Computed values

PET-OMat-S (machine-learned potential) predicts that RhAl3Cu2 [P4mm] (external pressure of 1.5 GPa) has a volume per atom of 14 Å3/atom.
vdW-DF-cx predicts that ZnSiN2 [R3m] has a conduction-band effective mass of 0.23 m_0.